Calculations on CoSc6Sb2 [P-62m] with r²SCAN yield a shear modulus of 46.5 GPa, a Young's modulus of 116 GPa, a Poisson ratio of 0.25, a density of 4.82 g/cm³, a hydrostatic bulk modulus of 77.6 GPa and a universal anisotropy index of 0.18.

With r²SCAN, we obtain for In9Ni13 [C2/m] a shear modulus of 53.2 GPa, a Young's modulus of 142 GPa, a Poisson ratio of 0.33, a density of 9.35 g/cm³, a hydrostatic bulk modulus of 141 GPa and a universal anisotropy index of 0.47.

With r²SCAN, we obtain for AlZr6As2 [P-62m] a shear modulus of 67.0 GPa, a Young's modulus of 170 GPa, a Poisson ratio of 0.27, a density of 6.56 g/cm³, a hydrostatic bulk modulus of 123 GPa and a universal anisotropy index of 0.13.

Experiment gives Hf3Sb (I-4) a density of 12.37 g/cm³ (Fe3P type, X-ray density, X-ray powder diffraction). With r²SCAN, we obtain for Hf3Sb [I-4] a shear modulus of 56.4 GPa, a Young's modulus of 147 GPa, a Poisson ratio of 0.30, a density of 12.3 g/cm³, a hydrostatic bulk modulus of 122 GPa and a universal anisotropy index of 0.15.

Calculations on BaSr(SeO3)2 [R-3] with r²SCAN yield a shear modulus of 19.2 GPa, a Young's modulus of 51.0 GPa, a Poisson ratio of 0.33, a density of 4.42 g/cm³, a hydrostatic bulk modulus of 43.2 GPa and a universal anisotropy index of 1.4.

With r2SCAN+rVV10, we obtain for SrNaAs [P-62m] a shear modulus of 30.0 GPa, a Young's modulus of 71.6 GPa, a Poisson ratio of 0.19, a density of 3.85 g/cm³, a hydrostatic bulk modulus of 38.6 GPa and a universal anisotropy index of 0.05.

Calculations on Ir3Ni2Sr [P6/mmm] with r²SCAN yield a shear modulus of 86.5 GPa, a Young's modulus of 226 GPa, a Poisson ratio of 0.31, a density of 13.4 g/cm³, a hydrostatic bulk modulus of 195 GPa and a universal anisotropy index of 0.06.

With r²SCAN, we obtain for In4IrNiSr2 [Amm2] a shear modulus of 29.9 GPa, a Young's modulus of 76.1 GPa, a Poisson ratio of 0.27, a density of 7.70 g/cm³, a hydrostatic bulk modulus of 52.6 GPa and a universal anisotropy index of 0.89.

Calculations on lithium tetrachloroaluminate [P21/c] with r²SCAN yield a shear modulus of 6.5 GPa, a Young's modulus of 15.9 GPa, a Poisson ratio of 0.23, a density of 1.97 g/cm³, a hydrostatic bulk modulus of 8.9 GPa and a universal anisotropy index of 0.73.

Measurements on Be13Er (Fm-3c) find a density of 3.543 g/cm³ (X-ray density). With r²SCAN, we obtain for Be13Er [Fm-3c] a shear modulus of 133 GPa, a Young's modulus of 288 GPa, a Poisson ratio of 0.08, a density of 3.62 g/cm³, a hydrostatic bulk modulus of 115 GPa and a universal anisotropy index of 0.04.

Calculations on Sn2HfBa3O9 [P-3m1] with r²SCAN yield a shear modulus of 103 GPa, a Young's modulus of 256 GPa, a Poisson ratio of 0.24, a density of 7.55 g/cm³, a hydrostatic bulk modulus of 163 GPa and a universal anisotropy index of 0.00.

With r2SCAN+rVV10, we obtain for FeTaTe2 [Cm] a shear modulus of 21.7 GPa, a Young's modulus of 56.2 GPa, a Poisson ratio of 0.30, a density of 8.40 g/cm³, a hydrostatic bulk modulus of 32.3 GPa and a universal anisotropy index of 4.7.